First-principles data

r²SCAN predicts that Y at the Σ3 (110) twist grain boundary in bcc Mo (most stable site, one solute atom per 0.84 nm²) has a minimum Y-Mo distance from the solute of 2.75 Å, a Bader charge of solute Y of 1.24 e and a volume of the Voronoi polyhedron around the Y solute of 17.4 Å^3.